Co4PdPt3 (#8)
functional: BEEF-vdW
density of electronic states g(E) within roughly 0.4 eV on either side of the Fermi level: 1.008 states/eV per atom
spin polarization around the Fermi energy: -69.80 %
maximum site-projected spin moment: 1.919 μB

(110)-oriented ThNiPb surface (#216), 13.9 Å thick
functional: HSEsol+SOC
ionisation energy: 3.6 eV

Y6Zn5Al (#65), Al_Y⁰ (next to 1 Al and 7 Zn), 36-atom supercell, elemental reference states
functional: r²SCAN
E_f: 0.8 eV

La6AsS5 (#12)
functional: GGA-PBEsol
density of electronic states g(E) within roughly 0.4 eV on either side of the Fermi level: 0.483 states/eV per atom